Computed values

Crystal, Case, Method, Remark, Electric quadrupole coupling constant C_Q of the O-17 nucleus [MHz], Asymmetry ηQ of the quadrupole coupling tensor
am-InGaZnO₄, "O atom (bonded to 1 In, 1 Ga and 2 Zn; 2.71 Å from the defect) at interstitial H (charge -1; as H on metal; nearest metals In at 1.7 Å, Ga at 2.4 Å, In at 2.6 Å, In at 3.1 Å and In at 3.2 Å)", r²SCAN, such values missed their lab check; a learned potential made the glass; usually not the lowest form at this charge, 1.83, 0.89